Calculated properties

compound, space group, case, functional, remark, result
zincblende GaAs, F-43m, "Na_{Ga} defect, -1 charge state, S = 1/2, near-C3v symmetry", r2SCAN on HSE06 geometries, -, total spin-up minus spin-down population of the As atoms 0.88 electrons; total spin-up minus spin-down population of the Ga atoms 0.06 electrons; total spin-up minus spin-down population of the Na atoms 0.06 electrons
AlNi, Pm-3m, "random substitution of aluminum by phosphorus, 6% of Al sites, equivalent to 2.8 per 100 total lattice sites", PBEsol, -, "electronic density of states at the Fermi energy, N(EF) 0.38 states/(eV atom)"
"Cl_i defect in amorphous In-Ga oxide, cation ratio In:Ga = 2:1", -, -, DD-PBE0, a learned potential made the glass; not checked against measurements; a lower hop is often missed; one hop doesn't show how mobile it is; the sites that gave a value needn't be typical, "spread (standard deviation) across sites of the lowest one-hop diffusion barrier of Cl, charge -1 0.36 eV"
"thermal ALD of MoSi2 on Mo/Si-terminated tetragonal MoSi2(110) from Mo(N(CH3)2)4, then SiH3CH3", -, "doses: 10 Pa for 2 s then 100 Pa for 10 s, with 5 s purges", a mean-field microkinetic model on optB88-vdW//rev-vdW-DF2 (worse than guessing on published processes), "this model missed its lab check; growth from the precursor alone may be false; the model has no sink for the precursor's carbon, so any that stays limits growth; saturation is unsure, as dense layers rebuild the surface; no growth of MoSi2, with solid C favoured; that may be false, as this functional puts deposition too far uphill", net Mo loading per cycle at T = 100 °C 0.00 atoms/nm²; net Si loading per cycle at T = 100 °C 0.00 atoms/nm²; net Mo loading per cycle at T = 200 °C 0.00 atoms/nm²; net Si loading per cycle at T = 200 °C 0.00 atoms/nm²
bare β-Si3N4(0001), -, "surface N atom (bonded to 2 Si, and to C of the adsorbate; 0.2 Å below the adsorbate-free surface's top heavy atom) beside reacted dicobalt hexacarbonyl tert-butylacetylene (split into C12H9Co2O6 (on N and Si) and H (on N)), coverage 0.67 per nm²", PBEsol ΔSCF on r2SCAN+rVV10 geometries, "its lab check passed, but had no case like this; the surface is metastable, as it has a lower form; other products may be lower", binding energy Eb of the nitrogen 1s level with respect to the vacuum level of the surface without adsorbates (calibrated to one measured line) 404.17 eV; N 1s relative binding energy (substrate line set to zero) 1.35 eV
Ge–Si bond cleavage in Ge(OH)3-SiH3 (a cluster model of SiGe) by HF in aqueous solution, -, "associative attack at 1 molar etchant, with 3 more water molecules included explicitly", r2SCAN-D4/SMD//B3LYP-D4, this method missed its lab check, Gibbs free energy of the reactant complex relative to the separated reactants at 25 °C 10.9 kJ mol⁻¹
amorphous In-Ga-Zn-O (In:Ga:Zn = 3:2:1), -, "O atom (bonded to 2 In, 1 Ga and 1 Zn; 3.94 Å from the defect) at an O vacancy holding one H (charge +1; as H on metal; the missing O was bonded to 2 In, 1 Ga and 1 Zn; nearest metals Ga at 1.8 Å, Zn at 2.1 Å, In at 2.2 Å, In at 2.5 Å and In at 3.4 Å)", HSE06 on r2SCAN geometries, such values missed their lab check; a learned potential made the glass, ¹⁷O quadrupole coupling constant (C_Q) -3.86 MHz
"Ru(C6H6) + CH4 → RuH(C6H6)(CH3) (gas phase, oxidative addition)", -, -, PW6B95-D3(BJ)//ωB97X-D3(BJ) (ωB97X-V for some structures), the same calculation in ωB97M-V missed its lab check on transition metals' reaction enthalpies, ΔHr(T = 298 K) -63.4 kJ mol⁻¹